Relaxed structures from a DFT study of the etch step *YF2 + HF(g) → *YF2-F + H (on 1 O) (HF splitting its H-F bond) on fluorinated bixbyite Y2O3(111), with 3.1 bridging F per nm²

They can include metastable forms, forms that only their symmetry keeps from distorting, and reference structures, such as a clean host or a free molecule. Many lattices were held, and may come from another functional. Learned potentials proposed many of the starting structures, and made any amorphous part.

A slab (13 F, 1 H, 66 O and 48 Y atoms), relaxed in r2SCAN+rVV10 with the first 43 atoms held:
128
Lattice="14.9658 0 0 -7.4829 12.9608 0 0 0 25" pbc="T T F"
F 4.047 0.017 6.001
F 12.923 3.493 6
F 5.474 9.456 6.006
F 0.049 6.609 6.212
F -1.782 9.61 6.212
F 1.732 9.696 6.212
O 3.622 6.319 6.573
O -3.82 6.661 6.574
O 0.197 12.935 6.573
O 10.936 0.109 6.799
O 9.258 3.16 6.781
O 2.113 3.43 6.799
O 5.593 3.358 6.781
O 7.597 6.435 6.781
O 9.4 9.412 6.8
Y -1.973 5.538 7.064
Y 3.67 8.479 7.064
Y -1.698 11.896 7.064
Y 3.773 2.04 7.223
Y 7.346 2.067 7.154
Y 11.31 2.242 7.223
Y 9.499 5.325 7.154
Y 5.602 5.561 7.154
Y 7.366 8.671 7.223
Y 0 8.637 7.348
Y 1.765 5.469 7.401
Y -3.626 8.694 7.401
Y 1.86 11.75 7.402
Y 0.272 2.369 7.498
Y -5.563 11.536 7.499
Y 5.291 12.004 7.497
O 1.866 0.789 7.745
O 13.347 1.215 7.743
O 7.237 10.947 7.746
O 5.519 0.789 8.097
O 11.52 4.381 8.097
O -0.263 4.499 8.07
O 5.409 7.783 8.095
O 3.713 10.479 8.072
O -3.451 10.934 8.072
O -1.658 7.551 8.281
O 1.77 7.746 8.28
O -0.112 10.617 8.281
O 7.569 2.324 9.308
O 5.668 5.223 9.312
O 9.158 5.397 9.302
O 11.038 1.949 9.469
O 3.644 2.435 9.485
O 7.76 8.575 9.459
O 2.043 5.153 9.631
O -4.042 8.603 9.613
O 1.997 12.166 9.612
O 0.258 2.141 9.727
O -5.75 11.654 9.715
O 5.509 12.105 9.715
Y 2.119 0.912 10.083
Y 13.1 1.365 10.101
Y 7.232 10.648 10.093
Y 5.622 1.348 10.195
Y 10.991 4.205 10.193
Y 5.825 7.408 10.184
Y 0.016 4.325 10.319
Y -3.739 10.77 10.293
Y 3.737 10.813 10.294
Y 7.47 4.321 10.355
Y 9.14 1.234 10.467
Y 3.953 4.437 10.527
Y 1.871 7.3 10.509
Y 9.329 7.296 10.462
Y -2.112 7.681 10.51
Y 0.237 10.955 10.501
O -0.24 6.484 10.885
O 1.982 9.536 10.86
O -1.734 9.907 10.87
O 12.952 3.485 11.007
O 5.473 9.457 10.988
O -3.447 12.944 10.973
O 7.2 0.074 11.179
O 11.308 6.204 11.177
O 3.938 6.695 11.186
O 5.761 3.245 11.409
O 9.269 3.406 11.383
O 7.376 6.329 11.38
O 13.179 0.86 12.322
O 1.64 1.018 12.309
O 7.606 10.948 12.323
O -4.025 10.606 12.516
O 3.775 11.145 12.506
O 9.547 0.858 12.563
O 0.315 4.15 12.576
O 9.445 7.831 12.554
O 3.365 4.32 12.679
O 1.634 7.505 12.77
O 0.221 10.662 12.822
O -1.851 7.825 12.851
Y -0.222 6.287 13.137
Y 2.18 9.665 13.106
Y -1.919 10.023 13.103
Y -1.747 3.168 13.219
Y 5.627 9.859 13.197
Y -3.85 12.834 13.18
Y 7.457 12.912 13.252
Y 3.664 6.487 13.403
Y -3.759 6.588 13.417
Y 0.101 12.923 13.409
Y 1.953 2.911 13.522
Y 9.362 3.069 13.537
Y 7.631 6.572 13.535
Y 11.308 0.157 13.551
Y 5.451 3.334 13.561
Y 9.182 9.691 13.565
O -2.078 5.21 13.816
O 4.009 8.596 13.838
O -1.922 12.133 13.827
O 7.355 2.203 13.909
O 9.387 5.273 13.905
O 5.691 5.524 13.899
O 3.859 1.894 13.955
O 11.363 2.317 14.062
O 7.277 8.674 14.067
F -0.087 1.954 14.363
F 5.741 11.881 14.412
F -5.698 11.96 14.395
F -4.002 8.633 14.618
F 2.016 12.014 14.558
F 1.687 5.897 14.82
H 1.759 4.829 15.365
F 1.863 3.787 15.626

A slab (13 F, 1 H, 66 O and 48 Y atoms), relaxed in r2SCAN+rVV10 with the first 43 atoms held:
128
Lattice="14.9658 0 0 -7.4829 12.9608 0 0 0 25" pbc="T T F"
F 4.047 0.017 6.001
F 12.923 3.493 6
F 5.474 9.456 6.006
F 0.049 6.609 6.212
F -1.782 9.61 6.212
F 1.732 9.696 6.212
O 3.622 6.319 6.573
O -3.82 6.661 6.574
O 0.197 12.935 6.573
O 10.936 0.109 6.799
O 9.258 3.16 6.781
O 2.113 3.43 6.799
O 5.593 3.358 6.781
O 7.597 6.435 6.781
O 9.4 9.412 6.8
Y -1.973 5.538 7.064
Y 3.67 8.479 7.064
Y -1.698 11.896 7.064
Y 3.773 2.04 7.223
Y 7.346 2.067 7.154
Y 11.31 2.242 7.223
Y 9.499 5.325 7.154
Y 5.602 5.561 7.154
Y 7.366 8.671 7.223
Y 0 8.637 7.348
Y 1.765 5.469 7.401
Y -3.626 8.694 7.401
Y 1.86 11.75 7.402
Y 0.272 2.369 7.498
Y -5.563 11.536 7.499
Y 5.291 12.004 7.497
O 1.866 0.789 7.745
O 13.347 1.215 7.743
O 7.237 10.947 7.746
O 5.519 0.789 8.097
O 11.52 4.381 8.097
O -0.263 4.499 8.07
O 5.409 7.783 8.095
O 3.713 10.479 8.072
O -3.451 10.934 8.072
O -1.658 7.551 8.281
O 1.77 7.746 8.28
O -0.112 10.617 8.281
O 7.58 2.32 9.301
O 5.696 5.233 9.302
O 9.167 5.411 9.301
O 11.031 1.946 9.46
O 3.646 2.429 9.471
O 7.763 8.58 9.461
O 2.04 5.148 9.624
O -4.035 8.614 9.623
O 1.998 12.153 9.618
O 0.247 2.134 9.722
O -5.752 11.672 9.725
O 5.502 12.101 9.717
Y 2.113 0.935 10.111
Y 13.09 1.361 10.091
Y 7.233 10.653 10.093
Y 5.629 1.34 10.192
Y 10.985 4.211 10.185
Y 5.827 7.411 10.188
Y 0.01 4.31 10.309
Y 7.484 4.322 10.347
Y -3.739 10.789 10.303
Y 3.734 10.803 10.299
Y 9.142 1.226 10.464
Y 3.974 4.431 10.47
Y 1.871 7.287 10.512
Y 9.335 7.307 10.467
Y -2.102 7.684 10.521
Y 0.235 10.945 10.51
O -0.232 6.464 10.901
O 1.977 9.518 10.874
O -1.742 9.912 10.885
O 4.022 0.014 11
O 12.933 3.483 10.982
O 5.479 9.46 10.994
O 7.2 0.063 11.178
O 11.313 6.208 11.181
O 3.931 6.695 11.172
O 5.795 3.233 11.378
O 9.275 3.402 11.381
O 7.384 6.333 11.382
O 13.176 0.871 12.317
O 7.61 10.969 12.324
O 1.629 1.118 12.371
O 0.263 4.072 12.55
O -4.036 10.649 12.522
O 3.767 11.132 12.516
O 9.55 0.846 12.557
O 3.458 4.284 12.578
O 9.457 7.848 12.562
O 1.627 7.477 12.817
O 0.216 10.652 12.839
O -1.828 7.816 12.855
Y -0.202 6.229 13.144
Y 2.177 9.641 13.115
Y -1.944 10.026 13.123
Y -1.796 3.161 13.184
Y 5.621 9.851 13.205
Y -3.86 12.898 13.211
Y 7.465 12.932 13.236
Y 3.648 6.435 13.404
Y -3.745 6.6 13.413
Y 0.105 12.912 13.411
Y 9.36 3.07 13.535
Y 5.487 3.333 13.531
Y 7.636 6.579 13.537
Y 11.303 0.146 13.557
Y 2.009 3.111 13.584
Y 9.186 9.715 13.562
O -2.083 5.198 13.821
O 4.013 8.565 13.83
O -1.931 12.154 13.827
O 7.37 2.191 13.906
O 9.394 5.28 13.903
O 5.705 5.512 13.903
O 3.862 1.962 14.009
O 11.345 2.306 14.068
O 7.287 8.685 14.07
F 5.747 11.886 14.406
F -5.71 11.99 14.407
F -0.292 1.903 14.536
F 1.851 5.311 14.492
F -3.943 8.69 14.587
F 2.018 12.028 14.582
H 0.591 2.358 15.639
F 1.423 2.76 15.926
